Calculations on Co7Ge8WTe8 (P1) with DFT-r2SCAN yield a formation energy from the elements of -0.03 eV per atom.
With r2SCANh, we obtain for SnZn<sub>15</sub>Ge<sub>16</sub>As<sub>8</sub>P<sub>24</sub> (P1, triclinic) a formation energy from the elements of -0.24 eV per atom.
Calculations on Sn<sub>2</sub>Ti<sub>5</sub>N<sub>3</sub> (R-3m, rhombohedral) with DFT-r2SCAN yield a formation energy from the elements of -1.31 eV per atom.
Calculations on Ba<sub>2</sub>SiTe<sub>2</sub>S<sub>2</sub> (P2<sub>1</sub>/m, monoclinic) with r2SCAN+rVV10 yield a formation energy from the elements of -1.53 eV per atom.